Simulation summary

- (100) PtPdZn4 surface (space group C2/m, no. 12), 8.1 Å thick layer: r²SCAN surface energy 1.03 J/m2
- (001) monoclinic yttrium sesquioxide surface (space group C2/m, no. 12), 5.6 Å thick layer: HSE surface energy 1.93 J/m2; vs lab value: Y2O3 (monoclinic, C2/m): mean surface energy = 2.78 J/m² (surface enthalpy)
- ScTi3 (space group Cmcm): MACE-MPA-0 (machine-learned potential) volume 18.4 Å³/atom
- GeSi3 (space group Pmmn), (001) surface, 5.5 Å film, hydrogen-capped: HSE ionization energy 5.73 eV
- Ca5Zn3 (space group Fmmm), Mg substituting for Zn (site 2 of 3), 1 in 12: PET-OMat-S (machine-learned potential) substitution energy 0.68 eV
- MgCdSSe (space group P4/mmm, no. 123), substitutional zinc on the magnesium site (Zn_Mg), 1 out of 8: GGA-PBEsol (remark: doubtful: the result may have an error that comes from the set-up or the analysis) mean distance from the doped site to its 6 nearest neighbours 2.769 Å
- pyrite-type tin(IV) oxide (space group Pa-3, no. 205), substitutional arsenic on the oxygen site (As_O), 1 out of 16: r²SCAN substitution energy 7.16 eV
- (100) AgCu9 surface (space group C2/m, no. 12), 12.1 Å thick layer: HSE density of states within about 0.2 eV of the Fermi level 0.250 states/eV per atom
- ZrCoNiZn (space group F-43m, no. 216), neutral vacant zirconium site (Va_Zr), cell size N_atoms = 32: HSE density of states within about 0.4 eV of the Fermi level 0.511 states/eV per atom
- (110) TaRh5Ga4 surface (space group P4/mmm, no. 123), 6.2 Å thick layer: GGA-PBEsol (remark: doubtful) density of states within about 0.2 eV of the Fermi level 0.682 states/eV per atom
- Mg6IrBi2 (space group P31m, no. 157), substitutional cobalt on the iridium site (Co_Ir), 1 out of 6: r²SCAN+rVV10 (remark: doubtful) substitution energy 1.58 eV
- Ir5Co9 (space group P3m1), Au substituting for Ir (site 3 of 5), 20% Au: GGA-PBEsol density of states within about 0.4 eV of the Fermi level 1.169 states/eV per atom, spin polarisation near the Fermi level -16.65 %, net spin moment of the cell 15.44 μB, largest spin moment on one atom 1.747 μB
- ordered InAs0.75Sb0.25 (space group I-42m, no. 121), neutral arsenic-on-antimony antisite defect (As_Sb), 32-atom supercell, referenced to the pure elements: rMS-RPBEl (remark: doubtful: it includes the strain energy of another functional's geometry) defect formation energy -0.36 eV
- NbMo3Se4Te4 (space group P3m1), In substituting for Mo (next to 6 Se), 1 in 9: HSE (remark: doubtful: it includes the strain energy of another functional's geometry) substitution energy 3.35 eV
- In4N2PSb (space group Amm2, no. 38), substitutional arsenic on the antimony site (As_Sb), 1 out of 4: MVS density of states within about 0.4 eV of the Fermi level 0.097 states/eV per atom
- tausonite (strontium titanium trioxide), substitutional bismuth on the strontium site (Bi_Sr), 1 out of 8: r²SCAN substitution energy 6.34 eV
- Ba3InSe4Br (space group Fmmm, no. 69), substitutional iodine on the bromine site (I_Br), 1 out of 4: BEEF-vdW (remark: doubtful: it includes the strain energy of another functional's geometry) substitution energy 0.81 eV
- LaPd3In2 (space group P63/mmc), neutral La interstitial, 36-atom cell: r²SCAN density of states within about 0.4 eV of the Fermi level 0.481 states/eV per atom
- PtTa2Te5Se (space group Cm, no. 8): SevenNet-0 (machine-learned potential) (remark: doubtful: it includes the strain energy of another functional's geometry) energy of mixing from PtTa2Se6 and PtTa2Te6 in the C2/m structure -1.660 meV/atom
- (11-20) Pt2Zn4AlSi surface (space group P-6m2, no. 187), 6.3 Å thick layer: HSE (remark: doubtful: it includes the strain energy of another functional's geometry) surface energy 1.32 J/m2
- La6PtZn5 (space group Cmmm, no. 65): SevenNet-0 (machine-learned potential) bulk modulus 56 GPa
- NbMoS2Se2 (space group C2/m, no. 12), freestanding sheet, 2-layer-thick film: LDA (VWN) computed band gap 0.00 eV
- Hf4FeSi (space group P4/mcc, no. 124): r²SCAN lattice constant a 6.367 Å, lattice constant c 5.487 Å, density 11.91 g/cm³, mean distance to the nearest neighbour 2.659 Å, shortest distance between two atoms 2.642 Å
- Rh2Zn (space group I4/mmm), (001) surface, 16.4 Å film: v2-sregTM work function 5.17 eV